DFT results

## TiRhPtCu (Pmmm)
r2SCAN meta-GGA results
maximum first-shell bond length around titanium: 2.799 angstrom